At the HSE12 level, Hf₄Fe₄Ir₂Rh₂AlIn₃ (space group Fmm2) shows an energy of mixing from Hf2Fe2IrRhAl2 and Hf2Fe2IrRhIn2 in the P-4m2 structure of 2.525 meV/atom.